Simulation summary

PBE0-D3(BJ)//ωB97X-D3(BJ) gives the gas-phase dissociative electron attachment e⁻ + WCl5(OSiMe3) → WCl5 + OSiMe3⁻ (remark: not checked against measurements) a thermochemical onset at 0 K of 0.77 eV.
rev-vdW-DF2 predicts that the reaction Ni(CH2CHCH2)(Cp)* → Ni(CH2CHCH)(Cp)* + H* on Si-terminated NiSi2(111) precovered with 5.2 CH3 per nm² (1.15 nm² cell) (remark: this method missed its lab check on clean surfaces' barriers) has an ETS − EIS, with the adsorbed reactant as initial state of 1.27 eV and a transition-state energy relative to the gas-phase reactant of 0.55 eV.
RPBE on rescaled r2SCAN geometries gives a free-standing 0.78 nm thick (10-11) film of TaSi2 (P6222) (20 atomic layers, both faces Si-terminated and cut 0.67 Å above the next Si layer, 300 K, current along [1-210]) (remark: not checked against measurements) a ballistic conductance normalised to width of 1.94 G₀/nm, an area-normalized ballistic conductance of 0.191 ×10¹⁵ S/m², a ballistic G/A as a fraction of the bulk value of 0.518 and a fraction of bulk conductivity at the same constant scattering time of 0.211.
r2SCAN molecular dynamics predicts that one impact of a neutral 25 eV Ar atom on silicon (111) terminated atop every surface silicon atom by hydrogen, with 7.8 hydrogen per nm² exchanged for bromine (incident along the normal, aimed at a point 0.1 Å from the highest Si atom, on a line that passes 0.10 Å from Br 2.2 Å above the top and 0.10 Å from Si at the top, slab at 0 K, depths below the host's highest atom, negative above it) (remark: one trajectory, not a mean) has a total kinetic energy of the slab atoms after 1.2 fs of 0.00 eV, a total kinetic energy of the slab atoms after 7.1 fs of 0.00 eV, a total kinetic energy of the slab atoms after 13 fs of 0.00 eV, a total kinetic energy of the slab atoms after 19.2 fs of 0.14 eV, a total kinetic energy of the slab atoms after 26.8 fs of 5.69 eV and a total kinetic energy of the slab atoms after 33.9 fs of 15.67 eV.
DFT (r2SCAN) predicts that the bcc-W Σ5 (001) twist grain boundary containing C (1.0 solute atoms per nm²) (remark: this method missed its lab check) has an impurity segregation energy at its preferred segregation site, relative to its preferred site in bulk tungsten (negative if bound) of -3.87 eV.
r2SCAN+rVV10//rev-vdW-DF2 predicts that H2O* dissociation to OH* and H* on the Rh(211) surface at a Cp precoverage of 1.7 nm⁻² (1.78 nm² cell) (remark: the same calculation in rev-vdW-DF2 missed its lab check on clean surfaces' barriers; the search may have missed a lower arrangement of the layer; any barrier to entering the layer is left out; the slab's lower magnetic state isn't used) has a transition-state energy relative to the gas-phase reactant of -0.02 eV.
HSE06 on r2SCAN geometries gives a Zn atom (bonded to 4 O at 2.00 to 2.11 Å) in amorphous In-Ga-Zn oxide (In:Ga:Zn = 1:3:6) (defect-free, quenched sample 5) (remark: such values missed their lab check; a learned potential made the glass) a C_Q(⁶⁷Zn) of 25.3 MHz.
HSE06 (partly with r2SCAN force constants) + T-matrix and Boltzmann transport predicts that a boron-for-zinc substitution in zinc telluride (ZnTe) (defect charge +1, carrier-phonon scattering not included) (remark: the same calculation in r2SCAN missed its lab check on dopants that give free carriers; the defect's scattering is probably a little low) has a defect concentration nd that lowers κL by 10% at 300 K of 3.2e+19 per cm³ and a defect concentration nd that lowers κL by 50% at 300 K of 4.6e+20 per cm³.
r2SCAN+rVV10 on rescaled r2SCAN geometries predicts that interstitial Br in NiSi (Pnma) (Br takes a site of Si and pushes that atom out, under 1 bar each of HBr and H2, if no compound forms) (remark: not checked against measurements; the small cell strains the interstitial, raising its energy) has a common logarithm of the equilibrium Br-to-host atom ratio in solid solution at 100 °C of -85.3, a common logarithm of the equilibrium Br-to-host atom ratio in solid solution at 400 °C of -49.6 and a common logarithm of the equilibrium Br-to-host atom ratio in solid solution at 800 °C of -33.0.
ωB97X-D3(BJ) predicts that Rh(Me-amd)(CO) + PH3 → RhH(Me-amd)(PH2)(CO) (oxidative addition, gas phase) (Me-amd: N,N'-dimethylacetamidinate) (remark: the bond is only partly broken in the product) has a ΔS_rxn at 298 K and 1 bar of -157.7 J/(mol K) and a ZPE correction to ΔH_rxn of 6.5 kJ/mol.
LAK on r2SCAN geometries gives a Ga atom (with a share of the trapped electrons; neighbours O at 1.87, 1.92 and 1.93 Å; nearest metal Ga at 2.50 Å; 1.6 Å from the defect) at an O vacancy with one H 2.2 Å away (charge -1; as H on metal; the missing O was bonded to 3 Ga; the metals nearest to the vacant site are Ga at 1.6 Å, Ga at 1.6 Å, Ga at 2.5 Å, Ga at 3.2 Å and Ga at 3.3 Å) in amorphous In-Ga-Zn oxide (In:Ga:Zn = 1:3:2) (remark: such values missed their lab check; a learned potential made the glass; metals trap two of the electrons, and in HSE06 such forms are almost never as stable as charge +1) a NQCC C_Q for Ga-71 of -23.0 MHz and a quadrupolar asymmetry parameter ηQ of 0.58.
PBEsol ΔSCF on r2SCAN+rVV10 geometries gives a Cl atom (bonded to Si, and to Cu of the surface) of intact adsorbed SiMe3Cl on clean Cu(100) surface (coverage 0.99 per nm²) (remark: its lab check passed, but had no case like this) a Cl 2p3/2 core-level binding energy relative to EF (calibrated against one experimental peak) of 199.80 eV.
DFT (r2SCAN) predicts that an O atom (bonded to 3 Ga at 1.81 to 1.89 Å) in am-Ga2O3 (defect-free, quenched sample 6) (remark: such values missed their lab check; a learned potential made the glass) has an oxygen-17 quadrupolar coupling C_Q of 5.75 MHz and a quadrupolar asymmetry parameter ηQ of 0.11.
hybrid DFT (HSE06) gives Er incorporated on the Ge sublattice in rutile germanium dioxide (with the pure elements as reservoirs) (remark: the guest's 4f shell is frozen; not checked against measurements) a formation energy (EF = Eg/2) of -1.83 eV, a most stable charge state with the Fermi level at midgap of -1 e, an energy of formation for net charge 0 with the electron chemical potential at the VBM of -0.26 eV and an energy of formation for net charge -1 with the electron chemical potential at the VBM of 0.06 eV.
hybrid DFT (HSE06) predicts that an O vacancy with 2 N in place of 2 O beside it near the interface of Al2O3 on Al0.25Ga0.75N(0001) (0.8 Å into the amorphous Al2O3 from interface 1, the Ga face, (0001), of Al0.25Ga0.75N against Al2O3) (remark: one site in one model; shallow levels aren't counted) has a stable defect charge at EF − EV = 0, with EV that of Al0.25Ga0.75N of 4 e and a thermodynamically stable charge state at EF = E_CBM in Al0.25Ga0.75N of -2 e.
ωB97M-V//ωB97X-D3(BJ) predicts that the gas-phase dissociation SbCl3(SMe2)⁺ (in loosely held pieces) → SbCl3 + Me2S⁺ (remark: not checked against measurements) has a ΔE_diss(0 K) of 0.62 eV.
rev-vdW-DF2 predicts that the band of the Mo-C stretch of CH3 bonded to Mo (one mode per cell) at the reacting site after the step O-MoCl4* + AlMe3 → O-MoMeCl3* + AlMe2Cl (earlier: MoCl5 binds at O-H and loses Cl as HCl) on (101) surface of α-cristobalite SiO2 with 4.9 Q³ silanols/nm² (1.6 nm² cell) (remark: the product may have lower forms) has a mean bond distance of the stretching bonds of 2.104 angstrom.
DD-PBE0 on HSE06 geometries predicts that La on Zr's site next to Y on Zr's site in ZrSiO4 (I41/amd) (charge 0, spin 1, about C1 symmetry, nucleus: Zr with 8 O at 2.05 to 2.30 Å, 2.12 Å from the atom with the most spin) (remark: the defect's images may have set the spin's place; the isotropic part is numerically unsure by about 3 MHz; the isotropic part lacks core polarization) has a ⁹¹Zr isotropic hyperfine coupling constant of 5.53 MHz.
LDA on r2SCAN+rVV10 geometries gives a polar o-phase (Pca21) Hf0.5Zr0.5O2 (001) film with 6 layers of metal ions and vacuum on both sides (polar axis c, Hf and Zr in alternate planes, with 2 × (O replaced by NH) on each face per 26 Å² cell, faces named by its polarization as cut) (remark: not checked against measurements; the film left that phase as it relaxed, and what it became depends on the search; rough, as the bare film leaves this phase) a ΔE per O → NH substitution vs. the bare slab (NH3 in, H2O out, negative if favorable) of 0.923 eV.
r2SCAN on HSE06 geometries gives Al-site Sc adjacent to Al-site Ca (ScAl–CaAl) in wurtzite aluminium nitride (charge +1, spin 1, about Cs symmetry, nucleus: Ca with 5 N at 2.18 to 2.75 Å, part of the defect, 2.22 Å from the atom with the most spin) a ⁴³Ca quadrupolar coupling constant CQ of -3.21 MHz and a ∫(ρ↑ − ρ↓) dV over the atom's Voronoi cell of 0.097 electrons.
DFT (r2SCAN) gives an O atom (bonded to 2 In and 1 Ga; 3.45 Å from the defect) at an O vacancy with two H 2.2 and 4.7 Å away (charge +2; as one H on metal and a hydroxyl; the missing O was bonded to 2 In, 1 Ga and 1 Zn; the metals nearest to the vacant site are Zn at 2.0 Å, Ga at 2.1 Å, In at 2.5 Å, In at 2.9 Å and Ga at 3.2 Å) in amorphous InGaZnO_x (In/Ga/Zn molar ratio 1/2/1) (remark: such values missed their lab check; a learned potential made the glass) an oxygen-17 quadrupolar coupling C_Q of 4.91 MHz and a quadrupolar asymmetry parameter ηQ of 0.17.
DD-PBE0 gives interstitial oxygen in amorphous indium gallium zinc oxide (In:Ga:Zn = 1:1:4) (at a site where it rests at charge 0 as a peroxide ion, with O bonded to Zn at 2.00 Å, In at 2.20 Å, and O bonded to Zn at 1.97 Å, Zn at 1.99 Å, Fermi level at the conduction band minimum, against ½O2) (remark: a learned potential made the glass; not checked against measurements, and a related check on crystals missed; one site in one model) an energy of formation for charge state 0 of 0.62 eV.
HSE06+D3(BJ) predicts that V_S with NH added near the interface between amorphous Al2O3 and monolayer MoS2 (1.5 Å into the monolayer MoS2 from interface 1) (remark: one site in one model; the passivant doesn't stay bonded at the defect; this method missed its lab check) has an energy separation from the monolayer MoS2 VBM up to the (+2/+1) transition level of 0.16 eV, an energy separation from the monolayer MoS2 VBM up to the (+2/0) transition level of 0.19 eV and an energy separation from the monolayer MoS2 VBM up to the (+1/0) transition level of 0.22 eV.
RPBE//rev-vdW-DF2 predicts that the reaction CH3* → CH2* + H* on Al-terminated Al3Ta(110) precovered with 8.6 CH3 per nm² (1.4 nm² cell) (remark: the layer has a lower arrangement that the search missed; the layer rearranges into a higher form than its reference, and a lower one may exist; a lower path, on which other bonds change too, may exist; the barrier may be too low, as DFT didn't follow the whole path) has an ETS − EIS, with the adsorbed reactant as initial state of 0.90 eV and a change in transition-state energy from the clean surface, with both energies relative to the gas of 0.91 eV.